## BiRuSe (space group P2$_1$/c)
DFT-r2SCAN results
Bi-site V$_{zz}$: 86.1 ×10²¹ V/m²
Bi quadrupolar asymmetry parameter η$_Q$: 0.21
Bi quadrupolar coupling constant C$_Q$ (absolute value): 878 MHz
maximum bismuth nuclear quadrupole resonance (NQR) frequency: 146 MHz
Ru-site V$_{zz}$: -5.59 ×10²¹ V/m²
Ru quadrupolar asymmetry parameter η$_Q$: 0.18

## calcium scandate (CaSc$_2$O$_4$) (space group Fd$\bar{3}$m)
DFT-r2SCAN results
Ca-site V$_{zz}$: 0.00 ×10²¹ V/m²
Sc-site V$_{zz}$: -3.42 ×10²¹ V/m²
Sc quadrupolar asymmetry parameter η$_Q$: 0.00
Sc quadrupolar coupling constant C$_Q$ (absolute value): 18.2 MHz
maximum scandium nuclear quadrupole resonance (NQR) frequency: 3.89 MHz
O-site V$_{zz}$: -1.81 ×10²¹ V/m²

## Gd$_5$Po$_2$O$_{10}$Cl$_3$ (space group C2/m)
DFT-r2SCAN results
Po-site V$_{zz}$: -76.2 ×10²¹ V/m²
Po quadrupolar asymmetry parameter η$_Q$: 0.24

## CaPd$_4$Sn$_{12}$ (space group Im$\bar{3}$)
DFT-r2SCAN results
Ca-site V$_{zz}$: 0.00 ×10²¹ V/m²
Pd-site V$_{zz}$: 1.35 ×10²¹ V/m²
Pd quadrupolar asymmetry parameter η$_Q$: 0.00
Pd quadrupolar coupling constant C$_Q$ (absolute value): 21.5 MHz
maximum palladium nuclear quadrupole resonance (NQR) frequency: 6.44 MHz
Sn-site V$_{zz}$: -7.93 ×10²¹ V/m²

## BaGaH$_5$ (space group P2$_1$)
DFT-r2SCAN results
Ba-site V$_{zz}$: 4.07 ×10²¹ V/m²
Ba quadrupolar asymmetry parameter η$_Q$: 0.75
Ba quadrupolar coupling constant C$_Q$ (absolute value): 23.2 MHz
maximum barium nuclear quadrupole resonance (NQR) frequency: 12.6 MHz
Ga-site V$_{zz}$: -4.08 ×10²¹ V/m²
Ga quadrupolar asymmetry parameter η$_Q$: 0.07

## Tl2SrNb6Cl18 (space group R-3)
DFT-r2SCAN results
Tl-site V$_{zz}$: 4.19 ×10²¹ V/m²
Tl quadrupolar asymmetry parameter η$_Q$: 0.00
Sr-site V$_{zz}$: 0.087 ×10²¹ V/m²
Sr quadrupolar asymmetry parameter η$_Q$: 0.00
Sr quadrupolar coupling constant C$_Q$ (absolute value): 0.643 MHz
maximum strontium nuclear quadrupole resonance (NQR) frequency: 0.107 MHz

## Ba2NiPdN (space group P4/mmm)
DFT-r2SCAN results
Ba-site V$_{zz}$: -21.8 ×10²¹ V/m²
Ba quadrupolar asymmetry parameter η$_Q$: 0.96
Ba quadrupolar coupling constant C$_Q$ (absolute value): 124 MHz
maximum barium nuclear quadrupole resonance (NQR) frequency: 71.1 MHz
Ni-site V$_{zz}$: -2.87 ×10²¹ V/m²
Ni quadrupolar asymmetry parameter η$_Q$: 0.00

## germanium dioxide (GeO$_2$) (space group C222$_1$)
DFT-r2SCAN results
Ge-site V$_{zz}$: 0.97 ×10²¹ V/m²
Ge quadrupolar asymmetry parameter η$_Q$: 0.83
Ge quadrupolar coupling constant C$_Q$ (absolute value): 4.59 MHz
maximum germanium nuclear quadrupole resonance (NQR) frequency: 0.720 MHz

## SrPt$_2$P (space group P6$_2$22)
DFT-r2SCAN results
Sr-site V$_{zz}$: -6.93 ×10²¹ V/m²
Sr quadrupolar asymmetry parameter η$_Q$: 0.97
Sr quadrupolar coupling constant C$_Q$ (absolute value): 51.1 MHz
maximum strontium nuclear quadrupole resonance (NQR) frequency: 7.83 MHz
P-site V$_{zz}$: 1.63 ×10²¹ V/m²
P quadrupolar asymmetry parameter η$_Q$: 0.55

## Sc$_4$CoRh$_3$ (space group P4/mmm)
DFT-r2SCAN results
Co-site V$_{zz}$: 0.81 ×10²¹ V/m²
Co quadrupolar asymmetry parameter η$_Q$: 0.00
Co quadrupolar coupling constant C$_Q$ (absolute value): 8.19 MHz
maximum cobalt nuclear quadrupole resonance (NQR) frequency: 1.76 MHz

## LaAt$_2$Br (space group Cmcm)
r2SCAN+rVV10 results
La-site V$_{zz}$: -5.60 ×10²¹ V/m²
La quadrupolar asymmetry parameter η$_Q$: 0.35
La quadrupolar coupling constant C$_Q$ (absolute value): 27.9 MHz
maximum lanthanum nuclear quadrupole resonance (NQR) frequency: 5.90 MHz
At-site V$_{zz}$: 17.0 ×10²¹ V/m²
At quadrupolar asymmetry parameter η$_Q$: 0.70

## SrCu2F8 (space group C2/m)
r2SCAN+rVV10 results
Sr-site V$_{zz}$: 7.77 ×10²¹ V/m²
Sr quadrupolar asymmetry parameter η$_Q$: 0.33
Sr quadrupolar coupling constant C$_Q$ (absolute value): 57.3 MHz
maximum strontium nuclear quadrupole resonance (NQR) frequency: 9.47 MHz
Cu-site V$_{zz}$: -26.6 ×10²¹ V/m²
Cu quadrupolar asymmetry parameter η$_Q$: 0.01